DFT results

Within r2SCAN, a vacant O site near the interface of SiO2 on both polar faces of GaN (4.4 Å into the amorphous SiO2 from interface 1, the Ga face, (0001), of GaN against SiO2, at a site bonded to 2 Si) (remark: one site in one model; shallow levels aren't counted; the defect moves or rebonds away from this site) is found to have a stable charge across the gap of GaN of 2 e.

a Si dangling bond (backed by three N) with added OH near the interface of Si3N4 on the polar faces of GaN (1.0 Å into the amorphous Si3N4 from interface 2, the N face, (000-1), of GaN against Si3N4) was studied in HSE06 (remark: one site in one model; shallow levels aren't counted; a lower structure may be missing), where its stable charge across the gap of GaN equals 0.00 e.